Calculated properties

GeSe (amorphous), reaction Ge-Ge + NH3 → Ge-NH2 + H-Ge of one molecule with one Ge-Ge bond, post-reaction, one 2.47 Å Ge–Ge bond taken as typical, attacked Ge bonded to 2 Se and 2 Ge, leaving Ge to 2 Se and 2 Ge angled at 91°, 102°, 151° from the bond by r2SCAN+rVV10 (remark: a learned potential made the glass) => Ge···Ge separation between the attacked centre and the departing atom 3.49 Å, distance between the attacked Ge and the N of the molecule 1.84 Å, interatomic distance between the reacting molecule's N and the migrating H 2.51 Å, distance of the transferred hydrogen atom from the leaving germanium atom 1.53 Å